According to r2SCAN, a (11-20) slab of tripotassium sodium disulfate [P-3m1] (top layer 2 O, then K3NaS2O4, from the bulk band edges) has an ionization potential of 6.84 eV.
According to HSE06, the (001) surface of R-Nb2O5 [C2/m] (ending in O over Nb, from the bulk band edges) has an ionization potential of 9.42 eV. Experimentally, Nb2O5 (phase not stated) has an ionisation energy of 7.79 eV.
At the r2SCAN level, a (010) slab of silver copper sulfide [Pnma] (top layer AgCuS, then AgCuS, from the bulk band edges) shows an ionization potential of 4.97 eV.
At the r2SCAN level, a (10-1) slab of SrLa2IrO6 [P21/c] (top layer O, then O and O, from the bulk band edges) shows an ionization potential of 3.51 eV.